Q: What does r²SCAN+rVV10 give for Bi4O6S4 [P1, triclinic]?
A: The ρ is 7.16 g/cc, the ΔE vs. competing phases is 70 meV atom⁻¹ and the E_coh per atom is 3.92 eV atom⁻¹.

Task: estimate the r²SCAN result for intermetallic Th2Fe3Pd15 [P4/mmm, tetragonal].
Answer: ΔHf -0.46 eV atom⁻¹